compound & symmetry & theory & remark & excess enthalpy over a mechanical mixture of P3m1 HfSnS4 and P3m1 HfSnSe4 [meV atom⁻¹] \\
\hline
Hf2Sn2Se3S5 & Cm & r2SCAN+D3(BJ)-ATM & doubtful: it includes the strain energy of another functional's geometry & -5.598 \\